DFT results

vdW-DF2 gives cubic Ti4Ni5Ag3Al4 (space group #215) (remark: doubtful) an energy of mixing ΔE_mix (reference states: TiAg2Al and TiNi2Al, both in space group Fm-3m) of 58.22 meV per atom.